Calculated properties

Crystal & Case & Functional & Remark & TS C···H distance (bond cleavage) [Å] & Transition-state imaginary-mode wavenumber with immobile slab atoms, sign dropped [1/cm] & net adsorbate charge at the transition state from Bader analysis [e] & Zero-point energy contribution to the forward activation barrier [eV] \\
\hline
the reaction CH2CHCH2O* → CH2CHCHO* + H* on Ni(111) & - & rev-vdW-DF2 & - & 1.43 & 841 & -0.64 & -0.14 \\
reaction Ti(CH3CH(CH3)O)4* → Ti(CH3CH(CH3)O)3(CH3C(CH3)O)* + H* on Si/Ti-terminated Ti5Si3(0001) & - & rev-vdW-DF2 & the program warned about an electronic state & 1.55 & 1013 & -1.09 & -0.23 \\
reaction Ir(CH2CHCHCH2)(Cp)* → Ir(cyclo[CCHCHCHCH])(CH2CHCHCH2)* + H* on Ir(211) precovered with 5.5 H per nm² & 1.82 nm² cell & rev-vdW-DF2 & - & 1.51 & 869 & -0.16 & -0.21 \\
the reaction CH3OH* → CH2OH* + H* on Ru(10-15) precovered with 1.2 dmpd per nm² & 1.69 nm² cell, dmpd: 2,4-dimethylpentadienyl & rev-vdW-DF2 & - & 1.44 & 847 & -0.14 & -0.17 \\
loss of one H atom from adsorbed CH$_3$CCH to the Hf/N-terminated HfN(100) surface, leaving CH$_3$CC* and H* & - & rev-vdW-DF2 & - & 1.63 & 860 & -1.21 & -0.15 \\
the reaction CH3CHCH2N(CH3)CH3* → CH3CHCHN(CH3)CH3* + H* on Ni/Si-terminated NiSi(010) (axes b < a < c) & - & rev-vdW-DF2 & a much lower path may exist & 1.66 & 198 & -0.62 & -0.17 \\
reaction RuCp2* → Ru(cyclo[CCHCHCHCH])(Cp)* + H* on Al-terminated RuAl(100) precovered with 6.2 CH3 per nm² & 1.61 nm² cell & rev-vdW-DF2 & - & 1.52 & 1438 & -0.53 & -0.18 \\
the reaction tmm* → CH2C(CH)CH2* + H* on Al-terminated Ni2Al3(10-11) & tmm: trimethylenemethane & rev-vdW-DF2 & - & 1.87 & 983 & -2.24 & -0.18 \\
CH$_3$NCCH* dissociating to CH$_2$NCCH* + H* on Al/Cu-terminated θ-CuAl$_2$(101) & - & rev-vdW-DF2 & - & 1.68 & 960 & -2.18 & -0.19 \\
the reaction Ti(CH3CH(CH3)O)* → Ti(CH3C(CH3)O)* + H* on Si/Ti-terminated C54-TiSi2(131) (axes a < b < c) & - & rev-vdW-DF2 & - & 1.88 & 596 & 0.07 & -0.20 \\
Rh(CH$_2$CHCH$_2$)(CO)$_2$* → Rh(CH$_2$CHCH)(CO)$_2$* + H* on Rh(211) precovered with 7.5 CO/nm² & 1.07 nm² cell & rev-vdW-DF2 & the barrier may be too high, as the path starts above the reactants' lowest state; the layer rearranges into a higher form than its reference, and a lower one may exist & 1.62 & 736 & 0.02 & -0.14 \\